Computed values

compound  space group  system  functional  result
HfZrPtSe6  Cm  -  optB88-vdW  calculated band gap 0.68 eV
tetragonal ordered Ba₀.₂₅Sr₀.₇₅NiSi  I4mm, no. 107  -  BEEF-vdW  formation energy -0.47 eV/atom
cubic Ni₅Nb  F4̄3m, no. 216  pressurized to 6 GPa  r2SCAN meta-GGA  volume 11.3 Å³/atom
Zr2CO  P4mm  on the lattice of Zr2CN  HSE06 hybrid DFT  calculated band gap 0.00 eV